Calculations on CuP in Cmcm with r²SCAN yield a lightness (L*) of 67, an a* of -3, a yellowness (b*) of -4 and a chroma (C*ab) of 5.